the aqueous equilibrium [Ru(C3H4N2)(H2O)5]²⁺ + C3H4N2 ⇌ [Ru(C3H4N2)2(H2O)4]²⁺ + H2O (ligand, in any protonation state: imidazole) was studied in PBE0-D3(BJ)/SMD//B3LYP-D4 with no outer waters (remark: the same calculation in ωB97M-V/SMD missed its lab check; the method's mean absolute error on like measurements is 10.0 log units), where its base-10 logarithm of the binding constant K at 25 °C equals 10.2.